DFT results

formula, case, theory, remark, "reorganization energy in charge state +1, from the optimized geometry of charge state 0 [eV]", "Huang–Rhys factor in charge state +1, starting from the geometry of charge state 0"
baddeleyite-type hafnium oxide, "cobalt-for-hafnium substitution, net spin 4 μB at charge +1 and 5 μB at charge 0, in a metastable form at charge +1", HISS, the same atoms are lower as another defect; may be a broken-symmetry spin state; from an extrapolated curve; such values missed their lab check, 1.30, 42